First-principles data

At the r2SCAN with HSE06 band edges level, Nb incorporated on the W sublattice in Li2W2O7 (P-1, no. 2) (2i site at (0.19, 0.95, 0.84)) shows a free-to-bound emission linewidth at 300 K (electron capture in charge state 0) of 0.75 eV. According to r2SCAN with HSE06 band edges, a vacancy on the O sublattice in MgSn2O3 (Pnma, no. 62) (multiplicity 4, Wyckoff letter c, fractional position 0.09, 0.25, 0.05) (remark: further charges may be stable) has a free-to-bound emission linewidth at 300 K (electron capture in charge state +1) of 0.40 eV. At the r2SCAN with HSE06 band edges level, a Si interstitial in chalcopyrite CdSiAs2 shows an emission FWHM at 300 K for hole capture in charge state 0 of 0.25 eV. At the r2SCAN with HSE06 band edges level, S on N's site in Hf3O3N2 (Cmcm) shows an emission FWHM at 300 K for hole capture in charge state -1 of 0.56 eV. At the r2SCAN+rVV10 with HSE06 band edges level, vanadium incorporated on the Ta sublattice in AgCu2TaSe4 (P-42m, no. 111) shows an emission FWHM at 300 K for hole capture in charge state -1 of 0.17 eV. At the r2SCAN with HSE06 band edges level, Cl incorporated on the O sublattice in Mg2(SeO3)F2 (Pnma, no. 62) (multiplicity 4, Wyckoff letter c, fractional position 0.16, 0.25, 0.1) shows a free-to-bound emission linewidth at 300 K (electron capture in charge state +1) of 0.86 eV. At the r2SCAN with HSE06 band edges level, a S interstitial in ZnGa2S4 (P-42m, no. 111) shows a free-to-bound emission linewidth at 300 K (electron capture in charge state +1) of 0.34 eV. According to r2SCAN with HSE06 band edges, Al on Sn's site in Ca2SnO4 (Pbam) has a free-to-bound emission linewidth at 300 K (electron capture in charge state 0) of 0.76 eV. According to r2SCAN+rVV10 with HSE06 band edges, As vacancy in Ge2SiAs3 (C2/m) (site 4i at 0.34 0 0.95) has a free-to-bound emission linewidth at 300 K (electron capture in charge state 0) of 0.27 eV. According to r2SCAN with HSE06 band edges, a Nd interstitial in NdCuS2 (P21/c, no. 14) (remark: further charges may be stable) has an emission FWHM at 300 K for hole capture in charge state +2 of 0.24 eV. According to r2SCAN with HSE06 band edges, Ta incorporated on the W sublattice in Rb2WO4 (C2/m, no. 12) (remark: further charges may be stable) has a free-to-bound emission linewidth at 300 K (electron capture in charge state 0) of 0.58 eV. According to r2SCAN with HSE06 band edges, a Ba interstitial in Ba4TiN4 (P-1, no. 2) (remark: further charges may be stable) has an emission FWHM at 300 K for hole capture in charge state +1 of 0.36 eV. According to r2SCAN with HSE06 band edges, Co incorporated on the Sc sublattice in wolframite-type ScTaO4 has a free-to-bound emission linewidth at 300 K (electron capture in charge state 0) of 0.59 eV. At the r2SCAN with HSE06 band edges level, Ho incorporated on the Cu sublattice in Cu2B2SeS3 (C2, no. 5) (remark: further charges may be stable) shows an emission FWHM at 300 K for hole capture in charge state +1 of 0.50 eV. According to r2SCAN with HSE06 band edges, a Si interstitial in NaCaSiO3(OH) (P21, no. 4) has an emission FWHM at 300 K for hole capture in charge state -2 of 0.79 eV. At the r2SCAN with HSE06 band edges level, Ga vacancy in GaAl3As4 (P-43m) shows an emission FWHM at 300 K for hole capture in charge state -2 of 0.21 eV. According to hybrid DFT (HSE06), Sb incorporated on the Al sublattice in Al7BN8 (Cm, no. 8) (crystallographic site 4b, atomic coordinates (0.34, 0.24, 0.17)) has an emission FWHM at 300 K for hole capture in charge state +1 of 0.77 eV. At the r2SCAN with HSE06 band edges level, a vacancy on the Pb sublattice in PX-phase PbTiO3 (remark: further charges may be stable) shows a free-to-bound emission linewidth at 300 K (electron capture in charge state +1) of 0.75 eV. At the r2SCAN+rVV10 with HSE06 band edges level, As incorporated on the S sublattice in Pd3P2S8 (P-3m1, no. 164) (6i site at (0.18, 0.82, 0.19)) shows a free-to-bound emission linewidth at 300 K (electron capture in charge state 0) of 0.32 eV. At the r2SCAN+rVV10 with HSE06 band edges level, a vacancy on the P sublattice in ordered InAs0.25P0.75 (Amm2, no. 38) (Wyckoff position 4d (0, 0.25, 0.62)) (remark: further charges may be stable) shows an emission FWHM at 300 K for hole capture in charge state -1 of 0.25 eV. At the r2SCAN+rVV10 with HSE06 band edges level, Ru incorporated on the Mo sublattice in 2H-MoS2 shows a free-to-bound emission linewidth at 300 K (electron capture in charge state +1) of 0.21 eV. At the DD-RSH-CAM level, Mo incorporated on the Zr sublattice in polar orthorhombic ZrO2 (remark: further charges may be stable) shows a free-to-bound emission linewidth at 300 K (electron capture in charge state +1) of 0.71 eV. At the r2SCAN with HSE06 band edges level, Ti incorporated on the Al sublattice in β-AlF3 (Wyckoff position 8d at (0.25, 0.25, 0)) shows an emission FWHM at 300 K for hole capture in charge state 0 of 0.90 eV. According to r2SCAN with HSE06 band edges, F incorporated on the S sublattice in ordered Mg0.75Zn0.25S (P-43m, no. 215) (remark: further charges may be stable) has an emission FWHM at 300 K for hole capture in charge state -1 of 0.61 eV.